DFT results

crystal  case  method  remark  segregation energy from a substitutional site in bulk NiSi2 (negative if bound) (most stable site) [eV]
Cu_Si substitution at the CSL Σ5 (210)[001] symmetric tilt boundary in CaF2-structured NiSi₂  one solute atom per 1.30 nm²  DFT-PBEsol  not checked against measurements  0.01